Within HSE, BaO3Y2 [C2/m] is found to have a computed band gap of 0.00 eV. BaNaP [P-62m] was studied in HSE06@PBE, where its computed band gap equals 1.56 eV. L-FOSb was studied in B1WC, where its computed band gap equals 4.19 eV. Within HSE06+D3(BJ), BiIn2ScTe6 [Cm] is found to have a computed band gap of 0.38 eV. Within RS-DDH, ordered Mg0.5Zn0.5Se [R3m] (-1.2% isotropic strain within the (0001) plane) is found to have a computed band gap of 2.93 eV. Within HISS, C4Sc4Ti [I4/m] is found to have a computed band gap of 0.00 eV. PdPtS8Sn2 [P-1] (+1.2% isotropic strain within the (100) plane) was studied in r²SCAN+D3(BJ), where its computed band gap equals 0.62 eV. Within r²SCAN+D3(BJ), OZn [P3m1] is found to have a computed band gap of 1.17 eV. In experiments on OZn (phase not stated), the band gap is 3.4 eV (bulk, experimental value). Within HSE, AlHfNiRu [F-43m] is found to have a computed band gap of 0.00 eV. CaAg3Ga2 [Cmmm] (+2% biaxial strain in the (001) plane) was studied in HSE, where its computed band gap equals 0.00 eV. Within HSE, B1 PbSe (+3% shear, axes [110] and [001]) is found to have a computed band gap of 0.57 eV. Experiment gives unstrained PbSe (rocksalt, Fm-3m) a band gap of 0.26 eV (direct). Ba2GeO4 [I4/mmm] (+2% [001] uniaxial strain) was studied in rSCAN, where its computed band gap equals 3.02 eV. Within HSEsol, EuLaPo2 [P4/mmm] (+0.75% shear, axes [001] and [100]) is found to have a computed band gap of 0.00 eV. LuTi2Al4 [I4/mmm] was studied in PBEsol+DMFT, where its computed band gap equals 0.00 eV. Within r²SCAN, Cu3Ti2 [C2/m] is found to have a computed band gap of 0.00 eV. Within GGA-PBEsol, Br5ClCs2Ir [I4mm] is found to have a computed band gap of 0.00 eV. Within OFR2, ordered Si0.5Ge0.25Sn0.25 [Fmm2] is found to have a computed band gap of 0.00 eV. NiAs-type MgO [P63/mmc] was studied in WC, where its computed band gap equals 4.39 eV. In experiments on MgO (Fm-3m), the band gap is 7.8 eV (direct). AgScSe2 [P3m1] (fixed ScAgS2 cell) was studied in B3PW91, where its computed band gap equals 2.05 eV. AlPSZn [R3m] (+1% isotropic strain within the (10-10) plane) was studied in PBE0-1/3, where its computed band gap equals 4.14 eV. AlGaGe2Pt2 [P-4m2] was studied in HSE, where its computed band gap equals 0.00 eV. AlCdSbTe [R3m] was studied in evGW0@r²SCAN, where its computed band gap equals 2.00 eV. Within HSE, AgAuF6 [P312] is found to have a computed band gap of 1.48 eV. Sc2Se4Sr [Fd-3m] (fixed SrLu2Se4 cell) was studied in HSE, where its computed band gap equals 2.70 eV.